DFT results

Crystal  Symmetry  System  Method  Remark  Result
ordered FeSi0.75Ge0.25  Im-3m  -  DFT-PBEsol  -  shear modulus (VRH average) 98.96 GPa; polycrystalline Young's modulus (Hill) 261.6 GPa; highest Γ-point phonon frequency of the simulation cell 380.3 cm^-1; excess enthalpy over a mechanical mixture of Pm-3m FeSi and Pm-3m FeGe 28.00 meV atom⁻¹; VRH Poisson's ratio 0.322; longitudinal sound speed in the polycrystalline material 7.143 km/s
CuSr2Si  R3m  -  PET-OMAD-S (machine-learned potential)  -  E_f -0.34 eV atom⁻¹
PtIrSi  F-43m  (110) surface plane, film thickness 6.0 Å  DFT-PBEsol  -  electron work function 5.31 eV
D024 TiPd3  P63/mmc  Hf substituting for Ti (site 1 of 2), 1 in 12  DFT (LDA)  -  near-Fermi-level density of states (DOS, window half-width ≈ 0.4 eV) 0.529 states/eV per atom
GaAlPtRh2IrMn2  I212121  -  SevenNet-0 (machine-learned potential)  -  volume per atom 14.2 Å^3/atom
GaTi2N  P63/mmc  niobium substituting for titanium, 1 in every 16 substituted  r2SCAN+SOC  -  near-Fermi-level density of states (DOS, window half-width ≈ 0.4 eV) 0.415 states/eV per atom
MgCN2  Pnma  (010) surface plane, film thickness 6.5 Å  HISS  -  EA 1.39 eV
B5P2AsSb2  C2  (100) surface plane, film thickness 15.3 Å  SG4  -  E_vac − E_VBM 4.78 eV
HfMg14Ca  P4/mmm  neutral magnesium vacancy defect (site 4 of 5), relative to the pure elements, supercell of 32 atoms  MACE-MPA-0 (machine-learned potential)  -  ΔEf 1.25 eV
Mg14AgIn  P4/mmm  neutral N interstitial, 32-atom cell, from the pure elements  r2SCAN-L  doubtful: it includes the strain energy of another functional's geometry  ΔEf -1.55 eV
In3AuNi2Y3  P-62m  (10-10) surface plane, film thickness 6.5 Å  DFT-r2SCAN  doubtful  near-Fermi-level density of states (DOS, window half-width ≈ 0.2 eV) 0.831 states/eV per atom
ZnBaO2  Pnma  (100) surface plane, film thickness 11.9 Å  PET-OMAD-S (machine-learned potential)  -  surface energy per unit area 0.96 J m⁻²
Heusler Co2TiSi  -  (110) surface plane, film thickness 4.0 Å  DFT-r2SCAN  doubtful  net magnetization 0.18 Bohr magnetons per atom
Pt5AlSn  P4/mmm  neutral Al vacancy, 28-atom cell  TM  -  near-Fermi-level density of states (DOS, window half-width ≈ 0.4 eV) 0.683 states/eV per atom
Au2ScMg  P63/mmc  neutral magnesium vacancy defect, 32-atom host supercell  r2SCAN+SOC  -  near-Fermi-level density of states (DOS, window half-width ≈ 0.4 eV) 0.533 states/eV per atom
Ga2InPtLa  P4/nmm  (100) surface plane, film thickness 8.8 Å  DFT-PBEsol  -  surface energy per unit area 1.12 J m⁻²